1. wurtzite AlN (P63mc), lithium dopant on an aluminum site adjacent to an yttrium dopant on an aluminum site, charge -1, spin 1/2, about Cs symmetry, nucleus: Li with 4 N at 1.95 to 2.18 Å, part of the defect, 2.18 Å from the atom with the most spin: DD-PBE0 on HSE06 geometries isotropic hyperfine constant a(⁷Li) -6.71 MHz, dipolar HFCC A_dip of ⁷Li (A∥ = A_iso + 2A_dip) 2.53 MHz, quadrupole coupling constant χ(⁷Li) -0.33 MHz, Voronoi spin population of the atom 0.012 electrons
2. β-Ga2O3, aluminum dopant on a gallium site adjacent to a lithium dopant on a gallium site, charge 0, spin 1, on the Ga site with 4 O at a mean 1.84 Å and the Ga site with 6 O at a mean 2.00 Å, about C1 symmetry, nucleus: Li with 4 O at 1.84 to 1.98 Å, part of the defect, 1.96 Å from the atom with the most spin: DD-PBE0 on HSE06 geometries isotropic hyperfine constant a(⁷Li) -3.11 MHz, dipolar HFCC A_dip of ⁷Li (A∥ = A_iso + 2A_dip) -1.18 MHz, quadrupole coupling constant χ(⁷Li) 0.28 MHz, Voronoi spin population of the atom -0.008 electrons
3. wurtzite GaN (P63mc), germanium dopant on a gallium site adjacent to a lithium dopant on a gallium site, charge +1, spin 1, about C1 symmetry, nucleus: Li with 4 N at 1.92 to 2.33 Å, part of the defect, 2.33 Å from the atom with the most spin: r²SCAN on HSE06 geometries isotropic hyperfine constant a(⁷Li) -6.44 MHz, dipolar HFCC A_dip of ⁷Li (A∥ = A_iso + 2A_dip) -1.26 MHz, quadrupole coupling constant χ(⁷Li) 0.34 MHz, Voronoi spin population of the atom 0.050 electrons